Calculated properties

* Ti3Ta2NbGe4 (Amm2, #38): r2SCAN+rVV10 (remark: doubtful: it includes the strain energy of another functional's geometry) enthalpy of mixing ΔH_mix from the Amm2 end members Ti3Ta3Ge4 and Ti3Nb3Ge4 -6.899 meV per atom
* Al3PAs2 (C2), (100) surface, 5.9 Å film: LDA (remark: doubtful: it includes the strain energy of another functional's geometry) surface energy 1.0 J/m2
* Cd2HgSeTe2(010) (Cm, #8), film thickness 6.8 Å: r²SCAN surface energy 0.3 J/m2
* YCoGa (P-62m), (10-10) surface, 6.0 Å film: r²SCAN density of states within about 0.2 eV of the Fermi energy 0.621 states/eV per atom
* V8W (I4/mmm, #139): r²SCAN cell parameter a 9.011 Å, c-axis lattice parameter 3.003 Å, mass per unit volume 8.053 g/cm³, mean NN distance 2.564 Å, minimum atomic pair distance r_min 2.553 Å
* Mn2FeAl3 (P4/mmm), (110) surface, 6.0 Å film: HSE06 calculated bandgap 0.0 eV
* Ta2MoGa (P4/mmm), (110) surface, 9.4 Å film: PBEsol work function Φ 5.0 eV
* Hf3TiS6Se2 (Cm): HSE06+D3 calculated Eg (direct) 1.196 eV
* Hg3TeSe2 (Cmc2_1, #36): PBEsol Voigt–Reuss–Hill shear modulus 13.65 GPa, Young's modulus (Voigt–Reuss–Hill average) 37.37 GPa, maximum zone-centre phonon frequency ω_max of the modelled cell 174.1 cm-1, Poisson's ratio from the Hill-averaged bulk and shear moduli 0.369, polycrystalline P-wave velocity 2.871 km/s, aggregate shear-wave velocity VS 1.309 km/s
* HfTaSn2S8 (C2/m), Sb substituting for Sn, 1 in 4: rVV10 substitution energy E_sub 1.0 eV
* Al2CS (I-42d), (110) surface, 8.9 Å film: HSE06 calculated Eg (direct) 1.853 eV
* Fe2CoPd3 (P4/mmm, #123): r²SCAN density of states within about 0.2 eV of the Fermi energy 0.835 states/eV per atom, spin polarization P close to the Fermi level -70.19 %, largest atomic spin magnetic moment 3.263 μ_B